DFT results

CdTeMoO6 [P-421m], sheet, 2 layers | rev-vdW-DF2 | VBM depth below vacuum: 8.2 eV
YSc3InN5 [I4mm], (110) surface, 9.2 Å film | r2SCAN | VBM depth below vacuum: 3.6 eV
wurtzite AlP [P6_3mc], (10-10)-oriented surface, 13.5 Å film | rSCAN | VBM depth below vacuum: 6.0 eV
rock-salt CaS [Fm-3m], (001) surface, 11.3 Å film | PBEsol | VBM depth below vacuum: 4.9 eV
ordered Sn0.5Ge0.5Te [Cm], (010)-oriented surface, 4.3 Å film | PBEsol | VBM depth below vacuum: 4.4 eV
Sr2ZrTiO6 [I4/m], (100) surface, 5.6 Å film | PBE | VBM depth below vacuum: 5.4 eV
Hf3Se5Te, 2D slab | LDA | VBM depth below vacuum: 5.5 eV
CuPt-ordered InP0.5As0.5 [R3m], (11-20)-oriented surface, 4.2 Å film | r2SCAN | VBM depth below vacuum: 5.5 eV
AlBN2 [P3m1], (11-20)-oriented surface, 4.3 Å film | HSE06@PBE | VBM depth below vacuum: 5.8 eV
quartz (SiO2) [P3_121], (0001)-oriented surface, 5.5 Å film | PBE+D3 | VBM depth below vacuum: 8.4 eV [observed: SiO2 (amorphous): ionisation energy 9.4 eV]
ordered Sc0.5Ga0.5N [P3m1], (11-20)-oriented surface, 10.2 Å film | HSE06 | VBM depth below vacuum: 5.0 eV
Ga2BAs3 [P3m1], (11-20)-oriented surface, 7.7 Å film | PBE+D3(BJ) | VBM depth below vacuum: 5.0 eV
MoO3, P_{O} defect (site 1 of 3) in a sheet, 4.17% P | PBEsol (remark: doubtful) | VBM depth below vacuum: 7.5 eV
ZrO2 [P4_2/nmc], (100)-oriented surface, 3.6 Å film | RPBE | VBM depth below vacuum: 6.1 eV
chalcopyrite AgInSe2 [I-42d], (110)-oriented surface, 13.1 Å film | PBEsol | VBM depth below vacuum: 5.5 eV
NaSc2AgO4 [C2/m], (010) surface, 6.4 Å film | PBEsol | VBM depth below vacuum: 4.8 eV